Simulation summary

With PBE+D3(BJ), we obtain for WMo3S4Se4 (space group P3m1) (-2% biaxial strain in the (0001) plane) a harmonic average of the effective mass of holes over crystal directions of 1.152 mₑ, a strain energy per atom of 12.64 meV/atom and an avg. in-plane stress (+ = tension) of -5.497 GPa.

Calculations on Ta2O5 (space group Cmmm) (+1% biaxial strain in the (100) plane) with r²SCAN+rVV10 yield a harmonic average of the effective mass of holes over crystal directions of 2.155 mₑ, a strain energy per atom of 4.127 meV/atom and an avg. in-plane stress (+ = tension) of 5.011 GPa.

With GFN1-xTB (tight binding), we obtain for ordered WS0.75Se1.25 (space group Pm) a harmonic average of the effective mass of holes over crystal directions of 0.724 mₑ.

With GGA-PBE, we obtain for cubic BaZrO3 (space group Pm-3m) (-0.8% uniaxial strain along [110]) (remark: doubtful) a harmonic average of the effective mass of holes over crystal directions of 1.249 mₑ.

Calculations on MgCd3S4 (space group R3m) (+1.6% uniaxial strain along [0001]) with GGA-PBEsol (remark: doubtful: the differences between the cells may be largely numerical noise or rounding) yield a harmonic average of the effective mass of holes over crystal directions of 0.377 mₑ.

With rVV10, we obtain for BN (space group Fmm2) (-2.4% uniaxial strain along [100]) a harmonic average of the effective mass of holes over crystal directions of 0.925 mₑ, a strain energy per atom of 14.21 meV/atom and a σ_uniaxial (tensile > 0) of -20.75 GPa.

Calculations on RbKMg2F6 (space group Fm-3m) with GGA-PBE (remark: doubtful) yield a harmonic average of the effective mass of holes over crystal directions of 2.655 mₑ.

Calculations on YNbO4 (space group P2_1/c) with GGA-PBE yield a harmonic average of the effective mass of holes over crystal directions of 4.828 mₑ.

With GGA-PBE, we obtain for HfSeO5 (space group Pnma) (remark: doubtful) a harmonic average of the effective mass of holes over crystal directions of 1.726 mₑ.

With r²SCAN, we obtain for Cd2ZnSeTe2 (space group Imm2) (+1% biaxial strain in the (100) plane) a harmonic average of the effective mass of holes over crystal directions of 0.211 mₑ, a strain energy per atom of 1.360 meV/atom and an avg. in-plane stress (+ = tension) of 0.807 GPa.

Calculations on ZrSiC2 (space group P6_3mc) (+1.2% biaxial strain in the (0001) plane) with GGA-PBE yield a harmonic average of the effective mass of holes over crystal directions of 0.760 mₑ.

Calculations on GeSi3 (space group Cm) (-1.5% uniaxial strain along [100]) with LDA yield a harmonic average of the effective mass of holes over crystal directions of 0.204 mₑ.

With GGA-PBEsol, we obtain for GaAl6PAs6 (space group Cm) a harmonic average of the effective mass of holes over crystal directions of 0.232 mₑ.

With r²SCAN, we obtain for Ge5STe4 (space group Cm) (+1.2% biaxial strain in the (001) plane) a harmonic average of the effective mass of holes over crystal directions of 0.253 mₑ, a strain energy per atom of 1.103 meV/atom and an avg. in-plane stress (+ = tension) of 0.614 GPa.

With GGA-PBEsol, we obtain for CdZnTe2 (space group P3m1) a harmonic average of the effective mass of holes over crystal directions of 0.182 mₑ.

With WC, we obtain for CdHgZn3S5 (space group R3m) (+1.6% biaxial strain in the (0001) plane, other dimensions held) a harmonic average of the effective mass of holes over crystal directions of 0.340 mₑ, a strain energy per atom of 4.996 meV/atom and an avg. in-plane stress (+ = tension) of 2.219 GPa.

Calculations on HfSn3S8 (space group C2/m) (+0.5% biaxial strain in the (100) plane) with PBE+D3(BJ) yield a harmonic average of the effective mass of holes over crystal directions of 0.528 mₑ, a strain energy per atom of 0.470 meV/atom and an avg. in-plane stress (+ = tension) of 0.721 GPa.

With GGA-PBE, we obtain for ordered Sn0.75Si0.25O2 (space group Cmmm) (at 15 GPa) a harmonic average of the effective mass of holes over crystal directions of 1.485 mₑ.

With GGA-PBE, we obtain for Ba3Ti2SnO9 (space group Cmmm) (at 5 GPa) (remark: doubtful) a harmonic average of the effective mass of holes over crystal directions of 1.205 mₑ.

Calculations on ordered Ta0.5Nb0.5N (space group C2) with WC (remark: doubtful) yield a harmonic average of the effective mass of holes over crystal directions of 0.218 mₑ.

With PBE+D3(BJ), we obtain for CuInCl4 (space group C2/m) (remark: doubtful) a harmonic average of the effective mass of holes over crystal directions of 3.405 mₑ.

With GFN1-xTB (tight binding), we obtain for brookite TiO2 (space group Pbca) (+1% biaxial strain in the (001) plane, other dimensions held) a harmonic average of the effective mass of holes over crystal directions of 2.708 mₑ, a strain energy per atom of 1.984 meV/atom and an avg. in-plane stress (+ = tension) of 3.231 GPa. When unstrained TiO2 (anatase, I41/amd) is measured, the hole mass is 0.8 m_e (298 K).

With GGA-PBEsol, we obtain for TiSiO4 (space group P-6m2) (remark: doubtful) a harmonic average of the effective mass of holes over crystal directions of 1.659 mₑ.

Calculations on a two-dimensional crystal of InTe with GGA-PBEsol yield a harmonic average of the effective mass of holes over crystal directions of 0.819 mₑ.